Gd(NO$_3$)$_3$·6H$_2$O (space group P$\bar{1}$); r2SCAN+rVV10 shifted to the HSE06 gap; refractive index at 589 nm (at 35° from a) 1.55; refractive index at 589 nm (at 7° from c) 1.57; refractive index at 589 nm (at 55° from a) 1.67
Ag$_3$BiSe$_3$ (space group R$\bar{3}$); r2SCAN shifted to the HSE06 gap+SOC; refractive index at 589 nm (across c) 3.36; refractive index at 589 nm (along c) 4.07
K$_2$Ag$_2$SiS$_4$ (space group Fddd); r2SCAN shifted to the HSE06 gap; refractive index at 589 nm (along a) 2.25; refractive index at 589 nm (along b) 2.18; refractive index at 589 nm (along c) 2.22
Ag(C$_6$H$_4$N$_2$)$_2$(NO$_3$) (space group C2); r2SCAN+rVV10 shifted to the HSE06 gap; refractive index at 589 nm (at 22° from c) 1.57; refractive index at 589 nm (along b) 1.96; refractive index at 589 nm (at 18° from a) 1.99
SrCdCl$_4$ (space group I4$_1$/a); r2SCAN+rVV10 shifted to the HSE06 gap; refractive index at 589 nm (across c) 1.80; refractive index at 589 nm (along c) 1.77
C$_{13}$H$_{10}$F$_3$N$_3$O$_2$ (space group P$\bar{1}$); r2SCAN+rVV10 shifted to the HSE06 gap; refractive index at 589 nm (at 50° from a) 1.49; refractive index at 589 nm (at 26° from b) 1.91; refractive index at 589 nm (at 41° from a) 2.37
KPdCr$_2$O$_8$ (space group P$\bar{3}$); r2SCAN shifted to the HSE06 gap; refractive index at 589 nm (across c) 2.25; refractive index at 589 nm (along c) 2.45
MgAl$_4$O$_7$ (space group C2/c); r2SCAN shifted to the HSE06 gap; refractive index at 589 nm (at 12° from a) 1.61; refractive index at 589 nm (along b) 1.61; refractive index at 589 nm (at 28° from c) 1.63 [experiment: MgAl4O7 (spinel, Fd-3m): refractive index 1.724 (at 589 nm, synthetic, alumina-rich)]
InRuO$_4$ (space group P2$_1$/c); r2SCAN shifted to the HSE06 gap; refractive index at 589 nm (nearly perpendicular to the bc plane) 3.20; refractive index at 589 nm (along b) 3.65; refractive index at 589 nm (at 4° from c) 3.72
Rb2SmYTe4 (space group P2/m); r2SCAN+rVV10 shifted to the HSE06 gap; refractive index at 589 nm (perpendicular to the ab plane) 2.59; refractive index at 589 nm (along a) 2.87; refractive index at 589 nm (along b) 2.88
K$_3$NaMgCl$_6$ (space group R$\bar{3}$c); r2SCAN+rVV10 shifted to the HSE06 gap; refractive index at 589 nm (across c) 1.62; refractive index at 589 nm (along c) 1.63
Cs$_2$IrBrCl$_5$ (space group I4mm); r2SCAN+rVV10 shifted to the HSE06 gap; refractive index at 589 nm (across c) 1.91; refractive index at 589 nm (along c) 2.10